{"formula": "6R-CaSi2", "sg": "R-3m, No. 166", "xc": "DFT-r2SCAN", "bulk modulus [GPa]": 67}
{"formula": "P-3m1 HfTe2(0001) on Fm-3m La(111)", "xc": "r²SCAN+rVV10", "work of separation [J/m²]": 1.71, "shortest distance across [Å]": 3.10, "contact potential [eV]": 1.42}
{"formula": "Pt(111) [Fm-3m]/Ba2ZnSb2(010) [Ibam] Schottky contact", "xc": "r²SCAN+rVV10 with HSE06 band edges", "remark": "this method failed a lab check: a barrier's change between two metals on one substrate", "electron barrier [eV]": 0.249, "hole barrier [eV]": 0.366}
{"formula": "P4/mmm MnIr(110) on P-3m1 PtSe2(0001)", "xc": "r²SCAN+rVV10", "work of separation [J/m²]": 1.90, "shortest distance across [Å]": 2.36, "contact potential [eV]": -0.125}
{"formula": "P21/c XeF4(10-2) on Fd-3m MgAl2O4(110)", "xc": "r²SCAN+rVV10", "work of separation [J/m²]": 2.22, "shortest distance across [Å]": 1.72, "interface dipole [eV]": 1.55}
{"formula": "GaN/Al0.1875Ga0.8125N on GaN(0001)", "xc": "HSE06 + SOC", "electron barrier from the first layer into the second [eV]": 0.202, "theoretical first layer's gap [eV]": 3.22, "theoretical second layer's gap [eV]": 3.57}
{"formula": "HfSi(001) [Pnma] on top of BaMg2P2(0001) [P-3m1]", "xc": "r²SCAN+rVV10", "remark": "this method failed a lab check: work of separation", "work of separation [J/m²]": 1.45}
{"formula": "CdTe(110) [F-43m] on GaN(110) [F-43m]", "xc": "r²SCAN+rVV10 with HSE06 band edges", "valence offset (film less substrate) [eV]": 1.03, "conduction offset (film less substrate) [eV]": -0.682}
{"formula": "Pnma CaH2(001) on P63/mmc BaAgP(10-12)", "xc": "r²SCAN+rVV10", "work of separation [J/m²]": 0.847, "shortest distance across [Å]": 1.84, "interface dipole [eV]": -0.513}
{"formula": "PbO/PtTe2 van der Waals heterostructure", "xc": "r²SCAN+rVV10 with HSE06 band edges", "remark": "this method failed a lab check: barrier for holes", "hole barrier from the lower sheet into the upper [eV]": 1.07}
{"formula": "VFeSb(110) [F-43m] on Ge(110) [Fd-3m]", "xc": "r²SCAN+rVV10 with HSE06 band edges", "valence offset (film less substrate) [eV]": -0.316, "conduction offset (film less substrate) [eV]": 0.458}
{"formula": "CuCrO2(1-102) [R-3m] on top of LiAlGe(100) [F-43m]", "xc": "r²SCAN+rVV10", "work of separation [J/m²]": 1.08, "shortest distance across [Å]": 1.81, "interface dipole [eV]": -0.465}
{"formula": "CdSe(110) [F-43m] on CaO(100) [Fm-3m]", "xc": "r²SCAN+rVV10 with HSE06 band edges", "valence offset (film less substrate) [eV]": 0.609, "conduction offset (film less substrate) [eV]": -3.31}
{"formula": "PbO on GaSe", "xc": "r²SCAN+rVV10", "binding energy [meV/Å²]": 10.5, "spacing [Å]": 3.78, "interface dipole [eV]": -0.0563}
{"formula": "Li(100) [Im-3m] on top of TaIr3(100) [Pm-3m]", "xc": "r²SCAN+rVV10", "work of separation [J/m²]": 3.43, "shortest distance across [Å]": 2.51, "contact potential [eV]": -1.95}
{"formula": "WB(001) [I41/amd] on top of NiBr2(0001) [R-3m]", "xc": "r²SCAN+rVV10", "shortest distance across [Å]": 2.90, "interface dipole [eV]": -0.239}
{"formula": "InP(110) [F-43m] on K3Bi(10-10) [P63/mmc], lattice match 2", "xc": "r²SCAN+rVV10 with HSE06 band edges", "valence offset (film less substrate) [eV]": -1.32, "conduction offset (film less substrate) [eV]": -0.105}
{"formula": "Ni3Se2(10-11) [R32] on top of PdS(001) [P42/m]", "xc": "r²SCAN+rVV10", "shortest distance across [Å]": 2.13, "interface dipole [eV]": -0.761}
{"formula": "Pd(110) [Fm-3m] on top of TbPO4(100) [I41/amd]", "xc": "r²SCAN+rVV10", "shortest distance across [Å]": 2.09, "interface dipole [eV]": 0.0286}
{"formula": "TiN(100) [Fm-3m] on top of Rb2P3(111) [Fmmm]", "xc": "r²SCAN+rVV10", "shortest distance across [Å]": 2.63, "interface dipole [eV]": 0.805}
{"formula": "GaN(10-10) [P63mc] on Al2O3(01-12) [R-3c]", "xc": "r²SCAN+rVV10 with HSE06 band edges", "valence offset (film less substrate) [eV]": 2.00, "conduction offset (film less substrate) [eV]": -2.99, "lab value": "the interface of GaN with Al2O3: valence band offset 1.8 eV (GaN's edge is the higher, plasma-enhanced ALD film, in situ XPS/UPS), conduction band offset 2.2 eV (Al2O3's edge is the higher, (0001) face, GaN (0001) surface, photoemission)"}
{"formula": "SrMg2Sb2(0001) [P-3m1] on Sb2Te2Se(0001) [R-3m]", "xc": "r²SCAN+rVV10 with HSE06 band edges", "valence offset (film less substrate) [eV]": 0.389, "conduction offset (film less substrate) [eV]": 1.48}
{"formula": "Ni3S2(10-11) [R32] on top of Sr3P4(110) [Fdd2]", "xc": "r²SCAN+rVV10", "remark": "this method failed a lab check: work of separation", "work of separation [J/m²]": 1.10}
{"formula": "R-3m SrSn2As2(0001) on P21/m MoTe2(001)", "xc": "r²SCAN+rVV10", "work of separation [J/m²]": 0.338, "shortest distance across [Å]": 3.57, "contact potential [eV]": -0.988}